| Formula | System | Theory | Remark | ¹H isotropic hyperfine coupling constant [MHz] | ¹H hyperfine coupling tensor principal component (smallest in magnitude) [MHz] | A<sub>mid</sub>(¹H) (hyperfine principal value of intermediate magnitude) [MHz] | Strongest principal hyperfine coupling to the hydrogen-1 nucleus [MHz] |
|---|---|---|---|---|---|---|---|
| reduced-density amorphous InGaZnO<sub>4</sub> (ρ = 5.24 g cm⁻³) | H atom (neighbours Zn at 1.76 Å (which has 4 O); nearest O at 2.49 and 2.56 Å) with the most spin in its sphere at interstitial H (charge 0; as H on metal; nearest metals Zn at 1.8 Å, In at 2.7 Å, In at 3.0 Å, Zn at 3.4 Å and Zn at 3.5 Å) | HSE06 on r²SCAN geometries | a learned potential made the glass; this form is never the stable one in HSE06 | 1150 | 1147 | 1150 | 1153 |